Calculated properties

In$_2$PSb (No. 160) by revPBE+D3(BJ) (remark: doubtful: it includes the strain energy of another functional's geometry) => E$_{form}$ 0.01 eV atom⁻¹
rhombohedral InSe by rev-vdW-DF2 (remark: doubtful: it includes the strain energy of another functional's geometry) => E$_{form}$ -0.48 eV atom⁻¹ [experiment: formation enthalpy -118 kJ/mol (rhombohedral, 298 K)]